DFT results

formula, system, functional, remark, "log10 of the site-normalized net reaction rate in s⁻¹ at 150 °C, with competing channels neglected", "log10 of the site-normalized net reaction rate in s⁻¹ at 250 °C, with competing channels neglected", "log10 of the site-normalized net reaction rate in s⁻¹ at 350 °C, with competing channels neglected", "log10 of the site-normalized net reaction rate in s⁻¹ at 450 °C, with competing channels neglected"
amorphous SiO2 with 4.1 OH per 100 Å² of surface, "reaction C4H12NSi* + NH3 → C4H14N2Si + H* at a full inhibitor layer of bis(dimethylamino)dimethylsilane (bound by SiMe2(NMe2)2 + H* → SiC4H12N* + C2H7N; 2.1 per nm²), 10 Pa gas pressure, 1.45 nm² cell", transition-state theory on r²SCAN+rVV10, this method missed its lab check on layers' densities and losses; one patch of a glass that a learned potential made; the loss may only thin the layer; the slab has a lower form, -10.3, -8.3, -7.0, -6.0